First-principles data

* Al(111) (clean surface), ordered monolayer of the carboxylic acid C13H23F3O2 (R-COOH → RCOO* + ½ H2, R = 12,12,12-trifluorododecyl), 1-molecule cell, 3.63 molecules/nm²: rev-vdW-DF2 (remark: this kind of calculation missed its lab check; such tilts were far too large) chain tilt angle from the surface normal 48 °
* protolytic elimination of HCl from Mo(NH2)Cl4 + NH3 to form Mo(NH2)2Cl3 in the gas phase: transition-state theory with Eckart tunneling on ωB97M-V//ωB97X-D3(BJ) (remark: this method missed its lab check on rates) log10 k at 100 °C (high-pressure limit, k in cm³ molecule⁻¹ s⁻¹) -17.8, log10 k at 200 °C (high-pressure limit, k in cm³ molecule⁻¹ s⁻¹) -16.9, log10 k at 300 °C (high-pressure limit, k in cm³ molecule⁻¹ s⁻¹) -16.3, log10 k at 400 °C (high-pressure limit, k in cm³ molecule⁻¹ s⁻¹) -15.9
* amorphous InGaZnO4 cooled from the melt at 3 K/ps, In atom (bonded to 6 O; 3.70 Å from the defect) at an O vacancy with one H 4.4 Å away (charge +1; as H on metal; the missing O was bonded to 2 Ga and 1 Zn; the metals nearest to the vacant site are Ga at 1.8 Å, Ga at 2.0 Å, Zn at 2.7 Å, Zn at 2.9 Å and Zn at 3.2 Å): r²SCAN (remark: such values missed their lab check, which had only other elements; a learned potential made the glass) C_Q (e²qQ/h) of ¹¹⁵In 188 MHz, quadrupolar asymmetry 0.70
* alpha-quartz SiO2 (space group P3221), Mg on Si's site next to interstitial Li, net spin 1 μB at charge +2 and 2 μB at charge +1, in a metastable form at charge +1: r²SCAN (remark: it has rearranged away from the named sites; the same atoms are lower as another defect; a lower electronic state was found; one charge would lose its carrier to a band; such values missed their lab check) structural relaxation energy of the q = +1 state from the atomic positions of the q = +2 state 4.14 eV
* near-interface H_i at the Al0.25Ga0.75N(0001)/Al2O3 interface, 0.9 Å into Al0.25Ga0.75N from interface 2, N face (000-1) of Al0.25Ga0.75N against Al2O3, bonded to 1 N at charge +1 and to 2 Al at charge -1: r²SCAN (remark: one site in one model; a metastable level in HSE06; the H stays a proton, with its electrons on the stack's own atoms; its depth differs with its charge; the same calculation in HSE06 missed its lab check) thermodynamic charge-state transition energy (0/-1) from the valence band top of Al0.25Ga0.75N 1.37 eV
* Y at the Cu(111)/bcc Ta(110) coincidence interface, areal solute density 1/0.78 nm⁻², commensurate 14:10 surface cells, θ = 10.2°, ε(Ta) = 3.1%, -2.7%: r²SCAN (remark: not checked against measurements; an idealized interface, with no sites tried inside the Ta) energy change on moving the solute from a substitutional site in bulk Cu to the most stable segregation site -0.52 eV
* amorphous 10:1:1 indium-gallium-zinc oxide, In atom (bonded to 6 O; 3.78 Å from the defect) at an O vacancy holding one H (charge -1; as H on metal; the missing O was bonded to 4 In; nearest metals In at 2.0 Å, In at 2.4 Å, Zn at 2.6 Å, In at 2.8 Å and In at 2.8 Å): LAK on r²SCAN geometries (remark: such values missed their lab check, which had only other elements; a learned potential made the glass; it may ionize in a larger cell; metals trap two of the electrons, and in HSE06 such forms are almost never as stable as charge +1; includes a lasting rearrangement of the glass) C_Q (e²qQ/h) of ¹¹⁵In 241 MHz
* the gas-phase dissociative electron attachment e⁻ + MnCp(CO)2(CNMe) → Mn(CO)2(CNMe) + Cp⁻, CNMe: methyl isocyanide: r²SCAN-D4//ωB97X-D3(BJ) (remark: not checked against measurements; the double hybrid and the other functionals disagree) thermodynamic energy threshold E_thr at 0 K 2.94 eV